Relaxed structures from a DFT study of these cases:
- the sublimation Ti2(C7H17N2O)4O2(s) → Ti2(C7H17N2O)4O2(g) (C7H17N2O has SMILES CN(C)CC([O-])CN(C)C); molecular crystal, an ordered model of a disordered crystal
- the sublimation 1/2 Ti2(C7H17N2O)4O2(s) → TiC14H34N4O3(g) (C7H17N2O has SMILES CN(C)CC([O-])CN(C)C); molecular crystal, an ordered model of a disordered crystal
- solid Ti2(C7H17N2O)4O2 (C7H17N2O has SMILES CN(C)CC([O-])CN(C)C); molecular crystal, an ordered model of a disordered crystal
- gaseous Ti2(C7H17N2O)4O2 (C7H17N2O has SMILES CN(C)CC([O-])CN(C)C); an ordered model of a disordered crystal
- gaseous TiC14H34N4O3, the monomer of Ti2(C7H17N2O)4O2 (C7H17N2O has SMILES CN(C)CC([O-])CN(C)C); an ordered model of a disordered crystal

They can include metastable forms, forms that only their symmetry keeps from distorting, and reference structures, such as a clean host or a free molecule. Many lattices were held, and may come from another functional.

The crystal (Ti2(C7H17N2O)4O2), relaxed in rev-vdW-DF2 with the lattice free:
{"group": "C2/c", "cell": {"a": 12.918, "b": 15.894, "c": 19.669, "beta": 109.11}, "sites": [["C", "8f", 0.0067, 0.4798, 0.093], ["C", "8f", 0.0109, 0.2537, 0.3807], ["C", "8f", 0.062, 0.0198, 0.4033], ["C", "8f", 0.0696, 0.1103, 0.3789], ["C", "8f", 0.0767, 0.2905, 0.6186], ["C", "8f", 0.0831, 0.3845, 0.6369], ["C", "8f", 0.0969, 0.4243, 0.8616], ["C", "8f", 0.1235, 0.1465, 0.1669], ["C", "8f", 0.1307, 0.1368, 0.9891], ["C", "8f", 0.1665, 0.127, 0.579], ["C", "8f", 0.1725, 0.0247, 0.918], ["C", "8f", 0.1879, 0.2492, 0.6567], ["C", "8f", 0.2305, 0.3852, 0.2956], ["C", "8f", 0.2478, 0.3364, 0.078], ["H", "8f", 0.0183, 0.2704, 0.3273], ["H", "8f", 0.0415, 0.0237, 0.454], ["H", "8f", 0.044, 0.4481, 0.1461], ["H", "8f", 0.0531, 0.294, 0.1107], ["H", "8f", 0.0561, 0.286, 0.559], ["H", "8f", 0.0601, 0.1007, 0.9922], ["H", "8f", 0.0626, 0.4728, 0.0615], ["H", "8f", 0.0661, 0.4537, 0.8071], ["H", "8f", 0.07, 0.4463, 0.4358], ["H", "8f", 0.0722, 0.1085, 0.3226], ["H", "8f", 0.0894, 0.2688, 0.4226], ["H", "8f", 0.0986, 0.1587, 0.5381], ["H", "8f", 0.1077, 0.392, 0.6965], ["H", "8f", 0.1103, 0.204, 0.9878], ["H", "8f", 0.1142, 0.3577, 0.8551], ["H", "8f", 0.1238, 0.1561, 0.2231], ["H", "8f", 0.1451, 0.0805, 0.1618], ["H", "8f", 0.1487, 0.1365, 0.4135], ["H", "8f", 0.1498, 0.4112, 0.6199], ["H", "8f", 0.1499, 0.0589, 0.5763], ["H", "8f", 0.1527, 0.3738, 0.3067], ["H", "8f", 0.173, 0.457, 0.8923], ["H", "8f", 0.175, 0.3506, 0.0304], ["H", "8f", 0.1861, 0.188, 0.1579], ["H", "8f", 0.2009, 0.015, 0.8714], ["H", "8f", 0.2012, 0.1235, 0.038], ["H", "8f", 0.2124, 0.2654, 0.7143], ["H", "8f", 0.2232, 0.3626, 0.2415], ["H", "8f", 0.2307, 0.3517, 0.1278], ["H", "8f", 0.2329, 0.231, 0.9215], ["H", "8f", 0.2355, 0.0005, 0.4671], ["H", "8f", 0.2432, 0.1385, 0.5664], ["H", "8f", 0.2463, 0.4534, 0.2977], ["H", "8f", 0.2477, 0.2279, 0.3648], ["N", "8f", 0.0166, 0.1657, 0.1143], ["N", "8f", 0.0171, 0.4317, 0.8996], ["N", "8f", 0.1562, 0.1155, 0.9237], ["N", "8f", 0.1767, 0.1571, 0.6515], ["O", "8f", 0.0032, 0.2474, 0.8605], ["O", "8f", 0.0188, 0.0282, 0.6475], ["O", "8f", 0.1009, 0.1399, 0.774], ["Ti", "8f", 0.0039, 0.1386, 0.68]]}

A free molecule (28 C, 68 H, 8 N, 6 O and 2 Ti atoms), relaxed in rev-vdW-DF2:
112
pbc="F F F"
H 4.135 2.443 5.157
H 2.91 3.569 4.486
H 4.657 3.913 4.289
H 2.756 3.722 1.936
H 4.527 4.027 1.925
H 3.836 2.667 0.985
H 0.532 -5.235 -5.265
H 0.489 -3.621 -6.026
H -0.805 -4.105 -4.882
H -0.131 -4.391 -2.43
H 1.566 -4.043 -2
H 1.18 -5.481 -2.998
H -0.34 6.218 3.3
H 0.858 5.03 3.911
H -0.514 5.541 4.943
H 0.03 2.635 4.273
H -1.303 3.328 5.258
H -1.668 2.282 3.848
H -4.675 -4.219 -3.968
H -4.284 -5.04 -2.431
H -2.963 -4.494 -3.516
H -2.655 -1.967 -3.779
H -3.735 -0.906 -2.833
H -4.403 -1.875 -4.185
H 1.976 1.55 3.059
H 3.205 0.696 4.041
H 0.918 -1.747 -4.816
H -0.147 -2.016 -3.402
H 0.231 3.486 1.859
H -0.735 4.94 1.464
H -3.388 -3.89 -0.689
H -2.06 -3.02 -1.516
H 4.349 0.164 1.764
H 2.878 -2.005 -3.122
H -2.8 3.371 1.688
H -4.428 -1.53 -0.33
H 2.248 -3.845 2.138
H 1.555 -3.715 0.483
H 0.757 -2.872 1.836
H 3.609 -2.902 -0.391
H 4.398 -1.465 0.312
H 4.389 -3.005 1.229
H 2.889 2.537 -3.103
H 2.827 2.599 -1.306
H 1.321 2.342 -2.227
H 4.429 0.855 -1.119
H 4.561 0.726 -2.911
H 4.169 -0.717 -1.922
H -2.564 3.125 -2.841
H -2.601 1.327 -2.814
H -1.062 2.176 -2.516
H -4.304 1.315 -1.159
H -4.085 2.18 0.386
H -4.341 3.116 -1.121
H -2.573 -1.817 3.806
H -1.78 -0.211 3.638
H -1.016 -1.647 2.907
H -3.733 0.732 2.67
H -4.61 -0.836 2.803
H -4.482 0.002 1.224
H 3.371 -1.643 3.086
H 1.709 -1.015 2.8
H 2.464 0.156 -4.182
H 0.911 0.348 -3.292
H -2.208 4.297 -0.493
H -0.701 3.315 -0.553
H -3.627 -2.811 1.59
H -1.919 -2.648 1.045
O 2.616 0.63 0.744
O 1.593 -1.702 -1.535
O -1.593 1.703 1.534
O -2.616 -0.631 -0.743
O -0.049 -0.846 0.888
O 0.049 0.846 -0.888
N 3.97 2.356 3.062
N 1.11 -3.649 -4.017
N -1.075 4.249 3.388
N -4.004 -2.955 -2.433
C 3.909 3.106 4.308
C 3.76 3.237 1.919
C 0.287 -4.175 -5.097
C 0.921 -4.429 -2.799
C -0.222 5.307 3.908
C -1 3.063 4.233
C -3.974 -4.239 -3.119
C -3.682 -1.87 -3.353
C 3.045 1.227 3.084
C 0.869 -2.223 -3.82
C -0.769 3.968 1.988
C -3.145 -2.971 -1.253
C 3.254 0.228 1.941
C 1.892 -1.539 -2.909
C -1.804 3.081 1.29
C -3.342 -1.77 -0.323
C 1.728 -3.173 1.424
C 3.804 -2.358 0.543
C 2.396 2.123 -2.199
C 4.017 0.366 -2.013
C -2.147 2.218 -2.358
C -3.87 2.208 -0.689
C -1.977 -1.168 3.133
C -3.952 -0.216 2.159
C 2.705 -1.148 2.345
C 1.943 -0.035 -3.219
C -1.754 3.317 -0.227
C -2.893 -2.134 1.1
N 2.521 -1.973 1.143
N 2.585 0.673 -2.102
N -2.42 2.204 -0.918
N -2.686 -0.903 1.877
Ti 1.339 -0.341 -0.252
Ti -1.339 0.341 0.252

A free molecule (28 C, 68 H, 8 N, 6 O and 2 Ti atoms), relaxed in rev-vdW-DF2:
112
pbc="F F F"
H 1.21 -5.384 0.339
H 0.364 -6.472 1.495
H 2.065 -5.983 1.779
H 0.007 -5.503 3.897
H 1.739 -5.029 3.886
H 0.481 -3.789 4.136
H 1.885 4.271 -4.636
H 1.239 3.95 -3
H 0.112 4.271 -4.358
H -0.064 2.456 -6.166
H 1.006 1.027 -5.995
H 1.715 2.624 -6.333
H 3.532 -2.973 1.809
H 3.588 -3.492 3.52
H 5.067 -2.857 2.729
H 3.743 -1.676 5.288
H 5.28 -1.229 4.476
H 4.019 0.003 4.723
H -5.371 3.17 -2.745
H -4.071 1.943 -2.787
H -3.773 3.585 -3.446
H -3.649 5.507 -1.747
H -3.942 5.094 -0.027
H -5.272 4.966 -1.202
H -0.773 -2.992 2.34
H -1.43 -4.643 2.079
H 0.141 2.026 -2.514
H -0.972 1.906 -3.909
H 1.648 -1.628 3.91
H 1.836 -1.545 2.136
H -2.232 2.119 -1.468
H -1.798 3.835 -1.723
H -0.682 -4.577 -0.28
H 0.013 -0.294 -4.502
H 2.005 0.796 4.099
H -2.02 4.249 0.716
H -4.37 -2.12 -1.342
H -3.391 -0.883 -2.21
H -3.512 -0.82 -0.43
H -2.075 -2.552 -3.266
H -1.216 -3.785 -2.301
H -3.003 -3.862 -2.448
H 3.749 -1.804 -2.229
H 2.778 -2.583 -0.925
H 3.054 -0.819 -0.888
H 1.275 -3.53 -2.518
H 2.192 -2.79 -3.877
H 0.432 -2.485 -3.699
H 1.914 3.557 -0.146
H 2.67 1.967 -0.456
H 3.563 3.213 0.492
H 1.266 2.929 3.371
H 2.72 3.781 2.749
H 1.103 4.096 2.026
H -3.69 0.927 3.45
H -2.073 0.182 3.731
H -2.952 -0.16 2.213
H -1.065 2.313 4.078
H -2.643 3.139 3.822
H -1.209 3.596 2.841
H -2.969 -3.898 0.059
H -2.465 -2.376 0.873
H 2.347 -0.299 -3.939
H 2.05 0.564 -2.404
H 3.664 1.488 2.511
H 2.971 0.454 1.231
H -3.753 2.845 1.607
H -3.228 1.452 0.619
O 0.155 -2.702 -0.18
O -0.714 -0.381 -2.587
O 0.475 0.51 2.766
O -0.63 2.774 0.41
O -1.36 -0.159 0.392
O 0.994 0.243 -0.19
N 0.694 -4.453 2.156
N 1.076 2.352 -4.352
N 3.645 -1.375 3.168
N -3.858 3.418 -1.307
C 1.093 -5.63 1.404
C 0.73 -4.709 3.586
C 1.075 3.781 -4.075
C 0.922 2.102 -5.778
C 3.973 -2.742 2.789
C 4.193 -1.055 4.476
C -4.287 3.012 -2.638
C -4.192 4.814 -1.06
C -0.614 -3.932 1.78
C 0.061 1.669 -3.556
C 2.208 -1.124 3.086
C -2.437 3.145 -1.117
C -0.794 -3.63 0.292
C 0.228 0.145 -3.505
C 1.85 0.369 3.086
C -1.978 3.203 0.345
C -3.458 -1.491 -1.297
C -2.13 -3.181 -2.366
C 2.884 -1.681 -1.546
C 1.37 -2.634 -3.148
C 2.566 2.778 0.276
C 1.749 3.324 2.467
C -2.743 0.608 2.969
C -1.729 2.757 3.323
C -2.216 -3.08 0.063
C 1.665 -0.223 -3.067
C 2.716 1.131 2.058
C -2.868 2.297 1.224
N -2.246 -2.311 -1.191
N 1.637 -1.475 -2.291
N 1.939 2.246 1.49
N -2.063 1.736 2.323
Ti -0.239 -0.979 -0.853
Ti -0.12 1.069 1.061

A free molecule (14 C, 34 H, 4 N, 3 O and 1 Ti atoms), relaxed in rev-vdW-DF2:
56
pbc="F F F"
H -4.612 0.798 -4.662
H -3.238 1.89 -5.042
H -4.758 2.551 -4.36
H -2.049 2.983 -3.066
H -3.664 3.554 -2.526
H -2.638 2.581 -1.425
H 4.322 -2.319 4.91
H 5.193 -1.108 3.931
H 4.705 -2.671 3.195
H 2.205 -3.066 2.869
H 1.092 -1.758 3.372
H 2.008 -2.673 4.611
H -1.767 0.472 -3.391
H -3.271 -0.499 -3.372
H 4.135 0.039 2.283
H 3.337 -1.307 1.414
H -3.37 -0.017 -0.844
H 1.768 0.87 2.862
H -1.174 -4.002 -0.429
H 0.187 -3.311 0.52
H 0.184 -3.143 -1.257
H -1.317 -2.009 1.855
H -2.457 -0.87 1.09
H -2.745 -2.64 0.956
H 2.217 3.447 -0.884
H 0.715 2.83 -1.656
H 2.214 1.867 -1.762
H -0.485 2.968 0.413
H 0.971 3.584 1.277
H 0.109 2.119 1.865
H -2.819 -2.287 -1.523
H -1.299 -1.739 -2.315
H 3.039 2.169 1.246
H 3.07 0.796 0.085
O 1.225 -0.652 -1.542
O -1.422 0.663 -0.811
O 0.897 -0.384 1.473
N -3.598 1.505 -2.959
N 3.129 -1.255 3.55
C -4.069 1.694 -4.323
C -2.953 2.717 -2.467
C 4.399 -1.869 3.909
C 2.051 -2.237 3.602
C -2.743 0.328 -2.864
C 3.222 -0.584 2.26
C -2.431 -0.112 -1.43
C 2.032 0.324 1.931
C -0.452 -3.165 -0.363
C -1.972 -1.849 0.988
C 1.63 2.538 -1.12
C 0.416 2.677 0.971
C -1.963 -1.584 -1.448
C 2.453 1.323 0.831
N -1.152 -1.873 -0.239
N 1.253 1.819 0.111
Ti 0.239 -0.127 -0.302

A free molecule (14 C, 34 H, 4 N, 3 O and 1 Ti atoms), relaxed in rev-vdW-DF2:
56
pbc="F F F"
H 4.083 -4.464 -1.906
H 2.853 -5.432 -2.78
H 2.533 -4.891 -1.109
H 3.963 -2.781 -3.841
H 2.769 -3.902 -4.575
H 2.336 -2.196 -4.316
H -3.721 0.138 3.091
H -2.474 0.278 1.829
H -4.093 1.015 1.569
H -4.76 2.944 3.164
H -3.498 3.505 4.311
H -4.236 1.892 4.517
H 3.481 -1.9 -1.56
H 2.176 -2.687 -0.625
H -3.017 3.227 1.205
H -2.134 3.945 2.581
H 1.776 -0.657 -2.874
H -0.577 3.594 0.929
H -2.679 -1.512 -2.395
H -2.921 -0.257 -1.13
H -2.249 -1.848 -0.673
H -1.581 1.31 -2.349
H 0.096 0.909 -2.804
H -1.27 0.109 -3.658
H 1.345 -0.113 3.101
H 2.481 1.269 3.346
H 2.759 0.081 2.027
H 2.789 1.819 0.378
H 2.505 3.083 1.634
H 1.415 2.941 0.213
H -0.198 -2.063 -3.028
H -0.117 -2.463 -1.285
H 0.453 2.901 3.038
H -0.441 1.349 3.011
O -0.436 -1.11 1.209
O 1.564 -0.182 -0.887
O -1.078 1.697 0.313
N 2.342 -3.404 -2.582
N -2.826 2.028 2.969
C 2.988 -4.603 -2.068
C 2.881 -3.05 -3.888
C -3.298 0.805 2.325
C -3.882 2.623 3.775
C 2.442 -2.304 -1.625
C -2.291 3.004 2.025
C 1.485 -1.144 -1.919
C -0.955 2.638 1.358
C -2.273 -1.082 -1.459
C -0.916 0.503 -2.686
C 1.989 0.619 2.597
C 2.022 2.376 0.933
C 0.033 -1.659 -2.023
C 0.059 2.099 2.38
N -0.908 -0.564 -1.666
N 1.171 1.418 1.665
Ti 0.039 0.148 0.219
